DFT results

Crystal & Space group & System & Theory & Remark & Result \\
\hline
ZnMgAg & Cmcm & - & PET-OMAD-S (machine-learned potential) & - & cell volume per atom 17.2 A^3/atom \\
GeBi$_2$Te$_4$ & R-3m & nanosheet, 1 layer & MACE-MPA-0 (machine-learned potential) & doubtful: it includes the strain energy of another functional's geometry & E$_f$ -0.21 eV per atom \\